Calculations on Pt3In5Sn (C2/c) with DFT-r2SCAN yield a density of electronic states at εF of 0.34 per eV per atom.